Task: estimate the ωB97M-V//ωB97X-D3(BJ) result for an intermediate of the gas-phase oxidative addition NbCp(CO)3 + CH4 → NbH(CH3)Cp(CO)3 (singlet, containing both reactant and product bonds, off the reaction pathway) (remark: not checked against measurements).
Answer: relative enthalpy ΔH at 298 K (isolated reactants taken as zero) -34.5 kJ mol⁻¹

Q: What does PBE0-D3(BJ)//ωB97X-D3(BJ) give for the reactant complex of the gas-phase reaction MoCp2 + SiF(OH)(OSiH3)2 → MoH(OSiF(OSiH3)2)Cp2 (triplet; second reactant: a molecular model of a silanol beside a fluoride; surface modeled: silica) (remark: not checked against measurements)?
A: The relative enthalpy ΔH at 298 K (isolated reactants taken as zero) is -41.9 kJ mol⁻¹.

Task: estimate the PBE0-D3(BJ)//ωB97X-D3(BJ) result for an intermediate of the gas-phase ligand exchange WOF4 + Ga(CH3)3 → WO(CH3)F3 + Ga(CH3)2F (singlet, with both the old and the new bonds, off the path) (remark: not checked against measurements).
Answer: relative enthalpy ΔH at 298 K (isolated reactants taken as zero) -29.1 kJ mol⁻¹

Q: What does PW6B95-D3(BJ)//ωB97X-D3(BJ) give for the reactant complex (RC) of the protolysis MoCl4(g) + H2O2(g) → Mo(OOH)Cl3(g) + HCl(g) (S = 1) (remark: not checked against measurements)?
A: The relative enthalpy ΔH at 298 K (isolated reactants taken as zero) is -54.0 kJ mol⁻¹.

Task: estimate the r2SCAN-D4//ωB97X-D3(BJ) result for an intermediate of the gas-phase ligand exchange Ta((CH3)3CN)(N(CH3)2)3 + SiH2Cl2 → Ta((CH3)3CN)(N(CH3)2)2Cl + SiH2ClN(CH3)2 (singlet state, old and new bonds both present) (remark: not checked against measurements).
Answer: relative enthalpy ΔH at 298 K (isolated reactants taken as zero) -36.0 kJ mol⁻¹

Q: What does PBE0-D3(BJ)//ωB97X-D3(BJ) give for the reactant complex of the gas-phase protolysis MoH2(EtCp)2 + HCl → MoH2(EtCp)Cl + EtCpH (singlet; EtCpH: 1-ethylcyclopentadiene) (remark: not checked against measurements)?
A: The relative enthalpy ΔH at 298 K (isolated reactants taken as zero) is -40.9 kJ mol⁻¹.

Task: estimate the PBE0-D3(BJ)//ωB97X-D3(BJ) result for the reactant complex of the gas-phase ligand exchange Rh(Me-amd)(CO)2 + SiH2Cl2 → RhCl(CO)2 + SiH2ClN(C(CH3)(NCH3))(CH3) (singlet; Me-amd: N,N'-dimethylacetamidinate) (remark: not checked against measurements).
Answer: relative enthalpy ΔH at 298 K (isolated reactants taken as zero) -26.8 kJ mol⁻¹

Q: What does PBE0-D3(BJ)//ωB97X-D3(BJ) give for the reactant complex of the gas-phase oxidative addition Ru(chd)(CO)2 + PH3 → RuH(PH2)(chd)(CO)2 (singlet; chd: 1,3-cyclohexadiene) (remark: not checked against measurements)?
A: The relative enthalpy ΔH at 298 K (isolated reactants taken as zero) is -156.7 kJ mol⁻¹.

Task: estimate the PW6B95-D3(BJ)//ωB97X-D3(BJ) (ωB97X-V for some structures) result for the product-side complex along the gas-phase abstraction path from ReCl5 + SiCl3 to ReCl4 + SiCl4 (S = 3/2) (remark: not checked against measurements; strong spin-orbit coupling is left out).
Answer: relative enthalpy ΔH at 298 K (isolated reactants taken as zero) -217.7 kJ mol⁻¹

Task: estimate the r2SCAN-D4//ωB97X-D3(BJ) result for the reactant-complex minimum on the gas-phase potential energy surface for the oxidative addition RuH2(PF3)3 + CH3OH → RuH3(CH3O)(PF3)3 (spin multiplicity 1) (remark: not checked against measurements).
Answer: relative enthalpy ΔH at 298 K (isolated reactants taken as zero) -90.8 kJ mol⁻¹

Q: What does PBE0-D3(BJ)//ωB97X-D3(BJ) give for the reactant complex of the gas-phase ligand exchange Cu(dmap)2 + Al(CH3)2Cl → Cu(dmap)Cl + Al(dmap)(CH3)2 (doublet; dmap: 1-dimethylamino-2-propoxide) (remark: not checked against measurements)?
A: The relative enthalpy ΔH at 298 K (isolated reactants taken as zero) is -189.6 kJ mol⁻¹.

Q: What does ωB97M-V//ωB97X-D3(BJ) give for the post-reaction complex of the gas-phase silylation Zr(N(CH3)2)4 + Si2H6 → Zr(N(CH3)2)3(SiH3) + SiH3N(CH3)2 (spin multiplicity 1) (remark: not checked against measurements)?
A: The relative enthalpy ΔH at 298 K (isolated reactants taken as zero) is -13.8 kJ mol⁻¹.

Task: estimate the r2SCAN-D4//ωB97X-D3(BJ) result for the product complex of the gas-phase protolysis Ta(N(CH3)2)5 + HI → Ta(N(CH3)2)4I + HN(CH3)2 (singlet) (remark: not checked against measurements).
Answer: relative enthalpy ΔH at 298 K (isolated reactants taken as zero) -136.6 kJ mol⁻¹

Q: What does PW6B95-D3(BJ)//ωB97X-D3(BJ) give for the reactant complex of the gas-phase ligand exchange Ir(acac)3 + BH3 → IrH(acac)2 + BH2OC(CH3)(CHC(CH3)(O)) (singlet; acac: acetylacetonate) (remark: not checked against measurements)?
A: The relative enthalpy ΔH at 298 K (isolated reactants taken as zero) is -64.3 kJ mol⁻¹.

Task: estimate the PW6B95-D3(BJ)//ωB97X-D3(BJ) result for the reactant complex of the gas-phase protolysis Cu(iPr-amd) + (CH3)3CNH2 → Cu((CH3)3CNH) + HiPr-amd (singlet; HiPr-amd: N,N'-diisopropylacetamidine, iPr-amd: N,N'-diisopropylacetamidinate) (remark: not checked against measurements).
Answer: relative enthalpy ΔH at 298 K (isolated reactants taken as zero) -139.7 kJ mol⁻¹

Q: What does PW6B95-D3(BJ)//ωB97X-D3(BJ) give for the reactant complex (RC) of the protolysis Al(C2H5)2I(g) + HI(g) → Al(C2H5)I2(g) + C2H6(g) (spin multiplicity 1) (remark: not checked against measurements)?
A: The relative enthalpy ΔH at 298 K (isolated reactants taken as zero) is -27.7 kJ mol⁻¹.